| Compound | Symmetry | Functional | Result |
|---|---|---|---|
| trigonal BaLa₄Si₃O₁₃ | P3̄ | Boltzmann equation in r2SCAN | wave-like tunneling fraction of the lattice thermal conductivity at 300 K from the Boltzmann transport equation with r2SCAN 28.31 %; ratio of maximum to minimum directional lattice thermal conductivity at 300 K from the Boltzmann transport equation with the r2SCAN functional 1.11; minimum principal component of κ_ph(300 K) from the BTE at the r²SCAN level 1.61 W m⁻¹ K⁻¹; average frequency-normalised phonon broadening at 300 K at the r2SCAN level 3.3 %; average κ_L (r2SCAN, 300 K) 1.67 W m⁻¹ K⁻¹ |
| tetragonal PtSe | P4₂/mmc | Boltzmann equation in r2SCAN | wave-like tunneling fraction of the lattice thermal conductivity at 300 K from the Boltzmann transport equation with r2SCAN 0.20 %; r2SCAN anisotropy ratio (max/min) of the lattice thermal conductivity κ_L at 300 K 1.1; r2SCAN phonon thermal conductivity κ_ph in the direction of poorest heat conduction at 300 K 34.49 W m⁻¹ K⁻¹; average frequency-normalised phonon broadening at 300 K at the r2SCAN level 0.3 %; r2SCAN BTE lattice thermal conductivity at 300 K, averaged over x, y and z 37.91 W m⁻¹ K⁻¹ |